Simulation summary

r2SCAN+rVV10 run on MnCu6O8 (I4/mmm) finished: density of states within about 0.4 eV of the Fermi energy = 0.350 states/eV per atom, electron spin polarization in an energy window around EF = 7.36 %, highest spin moment of any atom = 3.978 Bohr magnetons
SCAN+rVV10 run on AlFe2Ba3O9 (P-3m1) finished: density of states within about 0.4 eV of the Fermi energy = 0.287 states/eV per atom, electron spin polarization in an energy window around EF = 19.75 %, highest spin moment of any atom = 3.112 Bohr magnetons
r2SCAN run on CoVSi (P-62m) finished: density of states within about 0.4 eV of the Fermi energy = 0.753 states/eV per atom, electron spin polarization in an energy window around EF = 22.91 %, highest spin moment of any atom = 1.015 Bohr magnetons
PBEsol run on AlGa2ZnBa (I-4m2) finished: density of states within about 0.4 eV of the Fermi energy = 0.338 states/eV per atom
HSEsol run on TiTa3Mg4N8 (R-3m), neutral point defect V_{Mg} (site 2 of 2), simulation box of 32 atoms finished: density of states within about 0.4 eV of the Fermi energy = 0.203 states/eV per atom
HSE06 run on In6YCa (P4/mmm) finished: density of states within about 0.4 eV of the Fermi energy = 0.403 states/eV per atom
HSE06 run on Pd5CrP (P4/mmm), neutral point defect V_{Cr}, simulation box of 28 atoms finished: density of states within about 0.4 eV of the Fermi energy = 0.305 states/eV per atom, electron spin polarization in an energy window around EF = 27.51 %, total spin magnetic moment of the cell = 10.36 Bohr magnetons, highest spin moment of any atom = 3.695 Bohr magnetons
r2SCAN+SOC run on AlMoN2 (P3m1), point defect C_{N} (next to 3 Al and 1 Mo), 5.56% C-doped (remark: doubtful: the cells may differ in a second way, such as a distortion that only some of them made, so their differences needn't come from the stated change) finished: density of states within about 0.4 eV of the Fermi energy = 0.295 states/eV per atom